orthorhombic PdNaH4 (Cmmm, #65) was studied in r2SCAN+rVV10, where its formation energy per atom equals -0.07 eV atom⁻¹.